Computed values

SrZnIn3 (Cmcm) by r2SCAN meta-GGA -> bulk modulus 47 GPa
Mg2SBr2 (R-3m) by r2SCAN+rVV10 -> formation energy -1.70 eV/atom